Calculated properties

Cs2Rb3LiI6 (C2/m, No. 12) by r2SCAN+rVV10 → calculated minimum direct band gap 4.20 eV, calculated energy gap including spin-orbit interaction 3.91 eV
ScRuSn (Cmcm) by r2SCAN meta-GGA → 3d orbital population per Sc atom (occupied states) 1.8, DOS-weighted average of E − E_F over occupied Sc 3d states -2.02 eV, 4d orbital population per Ru atom (occupied states) 7.5, DOS-weighted average of E − E_F over occupied Ru 4d states -2.16 eV, 5s orbital population per Sn atom (occupied states) 1.4, DOS-weighted average of E − E_F over occupied Sn 5s states -7.89 eV
Sn2SeS (Pmn21, No. 31) by r2SCAN + spin-orbit coupling → magnitude of the valence-band spin splitting 2 meV, spin-orbit-induced spin splitting in the conduction band 7 meV
AuIn2Se (Cmc21, No. 36) by r2SCAN+rVV10 → Drude plasma frequency 3.52 eV, Fermi velocity v_F (rms) 9.09 ×10⁵ m/s, ρ_0 × λ 40.0 ×10⁻¹⁶ Ω m², minimum plasma energy ħω_p 1.00 eV, maximum plasma frequency 5.57 eV, resistivity–mean free path product along the best axis 16.9 ×10⁻¹⁶ Ω m²
Sc3InS (Pnma, No. 62) by r2SCAN meta-GGA → V/N 21.3 Å3/atom
TaNbGaC (P63mc, No. 186) by r2SCAN meta-GGA → Drude plasma frequency 4.71 eV, Fermi velocity v_F (rms) 5.54 ×10⁵ m/s, ρ_0 × λ 13.5 ×10⁻¹⁶ Ω m², minimum plasma energy ħω_p 2.76 eV, maximum plasma frequency 5.43 eV, resistivity–mean free path product along the best axis 10.5 ×10⁻¹⁶ Ω m²
MgFeTi(PO4)3 (R3c, No. 161) by r2SCAN+U → C11 252 GPa, C12 115 GPa, C13 81.1 GPa, C33 198 GPa, C44 57.4 GPa, C14 -0.9 GPa
YPt2B (P6222, No. 180) by r2SCAN meta-GGA → unscreened plasma energy of the conduction electrons 1.64 eV, minimum Drude plasma frequency over polarization directions 1.29 eV, solar absorptivity of the opaque material 47 %, VLT (10 nm film) 26 %, average imaginary part of the interband relative permittivity (800–2500 nm) 34